{"compound": "alpha-quartz SiO2", "space_group": "P3221", "system": "N on O's site", "method": "r2SCAN with HSE06 band edges", "remark": "such peaks were too low in GaN; this method missed its lab check on levels", "PL peak position for radiative electron capture by the 0 charge state [eV]": 2.75}
{"compound": "platinum dialuminide (PtAl2)", "space_group": "Fm-3m, No. 225", "system": "fluorite structure, uniaxial tension along [111], all other stress components relaxed", "method": "RPBE", "remark": "past the first instability in r2SCAN", "true stress at 17.5% tensile strain [GPa]": 12.7, "true stress at 20% tensile strain [GPa]": 13.3, "true stress at 22.5% tensile strain [GPa]": 13.9, "true stress at 25% tensile strain [GPa]": 14.6, "true stress at 27.5% tensile strain [GPa]": 15.1, "true stress at 30% tensile strain [GPa]": 15.2}
{"compound": "otherwise H-covered Si(001)-2×1", "system": "band of the antisymmetric deformation of GeH3 bonded to Ge (4 modes per cell) at the reacting site after the step Ge2H6(g) → GeH3* + GeH3* (at neighbouring atoms of two dimers in one row (bare Ge and bare Ge)), 2.4 nm² cell", "method": "r2SCAN+rVV10", "remark": "the product may have lower forms", "harmonic frequency ω of the band's lowest-frequency mode [cm^-1]": 867, "ω_harm (highest mode of the band) [cm^-1]": 882, "ν̃_harm (E ⊥ surface) [cm^-1]": 881, "harmonic wavenumber for an electric field parallel to the surface [cm^-1]": 873}
{"compound": "transition state of the gas-phase oxidative addition Mo(CH2CHCH2)Cp(CO) + CH3OH → MoH(CH2CHCH2)(CH3O)Cp(CO)", "system": "singlet pathway", "method": "ωB97X-D3(BJ)", "absolute value of the imaginary frequency [cm^-1]": 1046, "d(C–H) of the additional bond between the reactants [Å]": 1.82, "bond order (Mayer) of the additional C···H bonding interaction between the reactants": 0.13, "Σq_Hirshfeld (atoms of reactant 1) [e]": 0.21}
{"compound": "the fcc Cu(111) / fcc Rh(111) junction", "system": "listed from the bottom up, coherent, strained by up to 3.1%, close-packed rows parallel", "method": "PBEsol + Landauer transport", "remark": "the same calculation in r2SCAN missed its lab check; an idealized interface", "resistance-area product [fΩ m²]": 0.387, "mean electron reflection probability for incidence from the lower Cu [%]": 14.5, "mean electron reflectivity seen from the upper Rh [%]": 58.7, "area-normalized Landauer conductance [×10¹⁵ S/m²]": 0.9464}
{"compound": "amorphous phase of In-Ga-Zn-O with 2:1:1 cation stoichiometry", "system": "O atom (bonded to 1 In, 1 Ga and 1 Zn; 3.93 Å from the defect) at interstitial H (charge +1; as a hydroxyl; nearest metals Zn at 2.5 Å, Ga at 2.5 Å, In at 2.6 Å, Ga at 2.7 Å and In at 2.8 Å)", "method": "LAK on r2SCAN geometries", "remark": "such values missed their lab check; a learned potential made the glass", "¹⁷O NMR quadrupolar coupling parameter C_Q [MHz]": 3.37}
{"compound": "NH2/NH-terminated β-Si3N4(0001) with 6.0 NH2 nm⁻² and 6.0 NH nm⁻²", "system": "N atom (in C6H23HfN6Ti; bonded to 2 H, Hf and Ti) of the adsorbed product of the step Hf-N-H* + Ti(NMe2)4 → Hf-N-Ti(NMe2)3* + HNMe2 (earlier: HfCl4 binds at N-H and loses Cl as HCl, then NH3 replaces the grafted group's Cl with NH2, releasing HCl (three times)), 0.67 nm⁻² coverage", "method": "PBEsol ΔSCF on r2SCAN+rVV10 geometries", "remark": "its lab check passed, but had no case like this; the product may have lower forms", "N 1s binding energy (referenced to the vacuum level of the adsorbate-free surface, calibrated to one measured line) [eV]": 401.12, "N 1s chemical shift referenced to the substrate's own N 1s line [eV]": 0.57}
{"compound": "platinum silicide (PtSi)", "space_group": "Pnma, No. 62", "system": "substitutional W impurity at the Pt site", "method": "r2SCAN + defect scattering theory", "remark": "not checked against measurements; the crystal distorts easily, so it may depend on the cell", "orientationally averaged specific residual resistivity (dilute limit) [μΩ cm per at.%]": 36.4}
{"compound": "isolated neutral Ar–La atom pair", "system": "most stable electronic state found, E = 0 for the dissociated atoms", "method": "scalar-relativistic r2SCAN", "remark": "not checked against measurements", "interaction potential at an internuclear distance of 0.25 Å [eV]": 10372.8, "interaction potential at an internuclear distance of 0.3 Å [eV]": 6735.6, "interaction potential at an internuclear distance of 0.35 Å [eV]": 4536.5, "interaction potential at an internuclear distance of 0.4 Å [eV]": 3189.1, "interaction potential at an internuclear distance of 0.45 Å [eV]": 2323.6, "interaction potential at an internuclear distance of 0.5 Å [eV]": 1733.5}
{"compound": "isolated neutral Zn–Se atom pair", "system": "most stable electronic state found, E = 0 for the dissociated atoms", "method": "scalar-relativistic ωB97M-V", "remark": "not checked against measurements", "interaction potential at an internuclear distance of 0.25 Å [eV]": 10372.4, "interaction potential at an internuclear distance of 0.3 Å [eV]": 6835.8, "interaction potential at an internuclear distance of 0.35 Å [eV]": 4506.6, "interaction potential at an internuclear distance of 0.4 Å [eV]": 3097.2, "interaction potential at an internuclear distance of 0.45 Å [eV]": 2220.8, "interaction potential at an internuclear distance of 0.5 Å [eV]": 1622.1}
{"compound": "Si2H6 adsorbed on AlN(0001), with NH2 on three in four of the top Al atoms and NH3 on the rest", "system": "coverage 1.00 per nm², intact", "method": "r2SCAN+rVV10", "remark": "the slab has an unscreened polarization field; some Bader basins are ill defined", "q_ads (Bader, net) [e]": -0.01}
{"compound": "gas-phase reaction TaO(NMe2)3 → TaO(NMe2)2 + NMe2", "method": "r2SCAN-D4//PBE0-D3(BJ)", "remark": "not checked against measurements", "bond dissociation enthalpy (BDE) at 298 K [kJ mol⁻¹]": 356.2}
{"compound": "single Rh atom on free-standing monolayer 1H-MoSe2 with a single Mo vacancy", "method": "rev-vdW-DF2 on r2SCAN+rVV10 geometries", "remark": "the same calculation in r2SCAN+rVV10 missed its lab check", "E_ads at the most favorable site, referenced to the isolated atom, positive for binding [eV]": 9.04, "transition-state energy for penetration relative to the free atom [eV]": -5.03, "lowest-energy-site energy with respect to an adatom on the pristine monolayer [eV]": -6.03, "energy relative to an adatom on the pristine sheet at the transition state for passing through [eV]": -2.02}
{"compound": "the aqueous cleavage of the Si-O bond of SiF3-OSi(OH)2F (a cluster model of SiO2) by H3PO4", "system": "3 further explicit waters, etchant at 1 mol/L, associative path", "method": "ωB97M-V/SMD//B3LYP-D4", "remark": "this method missed its lab check", "gas-phase electronic energy term in the Gibbs free energy barrier ΔG‡ at 25 °C [kJ mol⁻¹]": 30.9, "continuum solvation contribution to the Gibbs energy of activation at 25 °C [kJ mol⁻¹]": 8.6, "zero-point component ΔE_ZPE of the Gibbs activation energy at 25 °C [kJ mol⁻¹]": -3.8, "thermal enthalpy correction to ΔG‡ (excluding ZPE) at 25 °C [kJ mol⁻¹]": -1.6, "entropic barrier −TΔS‡ at 25 °C [kJ mol⁻¹]": 3.9}
{"compound": "c-indium oxide", "system": "substitutional Fe impurity at the In site, indium site having 6 oxygen neighbours, mean distance 2.19 Å, excess of spin-up over spin-down worth 4 μB at charge +1 and 5 μB at charge 0", "method": "hybrid DFT (HSE06)", "ΔQ (+1/0) [amu^½ Å]": 2.21, "peak atomic displacement for the +1/0 charge-state pair [Å]": 0.15}
{"compound": "N diffusion along the Σ5 (310)[001] symmetric tilt grain boundary in bcc Mo", "method": "DFT (PBEsol)", "remark": "the same calculation in r2SCAN missed its lab check", "energy of substitutional N above the most favourable N configuration there [eV]": 2.08, "energy penalty for interstitial occupancy by N relative to its most stable state there [eV]": 0.00}
{"compound": "surface reaction RuF2* + H* ⟶ RuF* + HF* on the Ru(0001) slab", "method": "harmonic transition-state theory on rev-vdW-DF2", "remark": "this method missed its lab check on barriers; a lower path, on which other bonds change too, may exist; a lower minimum than the products' lies just after the saddle", "log₁₀(k_−1/s⁻¹), reverse step, per site with θ = 1 for each reacting adsorbate, T = 300 °C": 6.8}
{"compound": "a-InGaZnO4 (6.9 OH/nm²)", "system": "In atom (in C5H8InO3; bonded to 3 O, and to 2 O of the surface) of the adsorbed product of the step O-In(acac)2* + H2O → O-In(OH)(acac)* + Hacac (earlier: In(acac)3 binds at O-H and loses acac as Hacac), 0.86 nm⁻² coverage", "method": "r2SCAN ΔSCF on r2SCAN+rVV10 geometries", "remark": "not checked against measurements; one small patch, and a learned potential made the glass; the surface is metastable, as it has a lower form; the product may have lower forms", "core-level In 3d5/2 binding-energy shift (relative to In bonded to 6 O in gaseous In(acac)3) [eV]": -0.15, "initial-state part of the In 3d5/2 shift (relative to In bonded to 6 O in gaseous In(acac)3) [eV]": 0.68, "final-state (screening) part of the In 3d5/2 shift (relative to In bonded to 6 O in gaseous In(acac)3) [eV]": -0.83}
{"compound": "(Y, Ta)-codoped t-ZrO2 (P42/nmc) with dopants on 6.25% and 6.25% of cation sites, respectively", "system": "fully relaxed Zr28Y2Ta2O64 supercell, one special quasi-random structure", "method": "DFT (r2SCAN)", "remark": "the same calculation in r2SCAN+rVV10 missed its lab check", "mean static dielectric constant at fixed strain": 54.2, "smallest principal component of the clamped static dielectric tensor": 20.1, "intermediate principal static dielectric constant (strain-clamped)": 66.3, "largest principal low-frequency dielectric constant, clamped (fixed strain)": 76.1}
{"compound": "gas-phase reaction LaCp3(AsH3) → LaCp3 + AsH3", "method": "r2SCAN-D4//PBE0-D3(BJ)", "remark": "not checked against measurements", "bond dissociation enthalpy (BDE) at 298 K [kJ mol⁻¹]": 38.6}
{"compound": "hexagonal lanthanum oxide", "system": "La monovacancy, charge -2, spin 1/2, about Cs symmetry, nucleus: La with 7 O at 2.33 to 2.78 Å, 2.78 Å from the atom with the most spin", "method": "DD-PBE0 on HSE06 geometries", "remark": "this charge is never the stable one; the state is in doubt; the isotropic part lacks core polarization", "¹³⁹La isotropic hyperfine coupling constant [MHz]": -1.05, "¹³⁹La dipolar hyperfine term A_dip (A∥ = A_iso + 2A_dip) [MHz]": 4.61}
{"compound": "gas-phase dissociative electron attachment e⁻ + tBuSH → tBu + SH⁻", "system": "parent molecule: tert-butanethiol", "method": "PBE0-D3(BJ)//ωB97X-D3(BJ)", "remark": "not checked against measurements", "thermodynamic threshold energy at 0 K [eV]": 0.71}
{"compound": "Si2ON2", "space_group": "Cmc21", "system": "interstitial As", "method": "DFT (r2SCAN)", "remark": "the spin is unsure; a lower state may be missing", "μ_As in the PAW sphere at defect charge state q = +2 [μ_B]": 0.44, "μ_As in the PAW sphere at defect charge state q = 0 [μ_B]": 0.41}
{"compound": "gas-phase dissociative ionization e⁻ + Zr(OMe)4(OH2) → Zr(OMe)4 + H2O⁺ + 2 e⁻", "method": "ωB97M-V//ωB97X-D3(BJ)", "remark": "not checked against measurements", "thermodynamic threshold energy at 0 K [eV]": 12.87}
{"compound": "hydroxylated wurtzite ZnO(0001), with 5.6 bridging OH per nm²", "system": "surface Zn atom (bonded to 4 O; 1.2 Å below the adsorbate-free surface's top heavy atom; one of 2 alike) beside the adsorbed product of the step O-H* + ZnEt2 → O-ZnEt* + C2H6, coverage 0.92 per nm²", "method": "HSE06 ΔSCF on r2SCAN+rVV10 geometries", "remark": "its lab check passed, but had no case like this; the slab has an unscreened polarization field; the slab's own field lowers the top's lines by roughly 0.2 eV against the substrate's; the product may have lower forms", "Zn 2p3/2 chemical shift referenced to the substrate's own Zn 2p3/2 line [eV]": 0.40}
{"compound": "fourth intermediate in the aqueous cleavage of the Si-N bond of Si(NH2)2F-NHSiH3 (a cluster model of silicon nitride) by two HF", "system": "3 further explicit waters, etchant at 1 mol/L, its parts already together, associative path; at this point: adduct", "method": "B3LYP-D4/C-PCM", "distance between the central Si and the leaving N [Å]": 1.988}
{"compound": "O vacancy near the amorphous ZrO2/amorphous Al2O3 interface", "system": "mixed Al/Zr coordination (1 Al, 2 Zr), 0.3 Å inside a-Al2O3 from interface 2", "method": "TASK", "remark": "one site in one model; one charge is only metastable; the defect moves or rebonds away from this site; not converged with the cell's size; a lower structure may be missing; the same calculation in HSE06 missed its lab check", "trap energy E_T − E_V for the +2/+1 transition, with respect to the a-ZrO2 valence band [eV]": 5.69}
{"compound": "SiMe3(OMe) adsorbed on bare anatase TiO2(101)", "system": "0.86 intact molecules per nm²", "method": "r2SCAN+rVV10", "shortest bond from adsorbate O to surface Ti [Å]": 2.27, "largest change in Si-O bond length on adsorption [Å]": 0.059, "largest change in C-O bond length on adsorption [Å]": 0.040, "largest change in Si-C bond length on adsorption [Å]": -0.011}
{"compound": "ZrSi", "space_group": "Cmcm", "system": "interstitial N", "method": "RPBE", "remark": "not checked against measurements", "defect formation energy relative to the lowest-energy N site at the Zr-rich limit where a native defect becomes spontaneous [eV]": 2.12, "defect formation energy relative to the lowest-energy N site at the Si-rich limit where a native defect becomes spontaneous [eV]": 0.00, "formation energy relative to the most stable N site, at the midpoint of the chemical potential range [eV]": 0.36}
{"compound": "iridium (Ir)", "space_group": "Fm-3m, No. 225", "system": "free-standing [100] NW (diameter 1.68 nm), 60 atoms per unit cell, T = 300 K, transport along the wire axis", "method": "PBEsol on rescaled r2SCAN geometries", "remark": "not checked against measurements; the k-mesh may miscount a channel", "ballistic conductance for a Fermi level shift of -0.2 eV [G₀]": 26.6, "ballistic conductance for a Fermi level shift of -0.1 eV [G₀]": 31.4, "ballistic conductance for a Fermi level shift of +0.1 eV [G₀]": 26.8, "ballistic conductance for a Fermi level shift of +0.2 eV [G₀]": 32.3}
{"compound": "ZrSi2", "space_group": "Cmcm", "system": "Zr on Si's site, the 4c Si site whose nearest neighbor is Si at 2.60 Å", "method": "r2SCAN + defect scattering theory", "remark": "not checked against measurements", "orientationally averaged specific residual resistivity (dilute limit) [μΩ cm per at.%]": 91.9, "residual resistivity increase per at.% of defects along [100], dilute limit [μΩ cm per at.%]": 56.4, "Δρ_0,b/c in the dilute limit [μΩ cm per at.%]": 177, "c-axis residual resistivity per atomic percent in the dilute limit [μΩ cm per at.%]": 41.8}
{"compound": "SnCl4/α-Al2O3(0001) (clean surface)", "system": "coverage 0.73 per nm², reacted: split into SnCl3 (on Al and O) and Cl (on Al), 1 Sn-Cl bond opened", "method": "rev-vdW-DF2//r2SCAN+rVV10", "remark": "not checked against measurements; other products may be lower", "ΔE_ads, reactive, from the gas phase (exothermic < 0) [eV]": -3.70}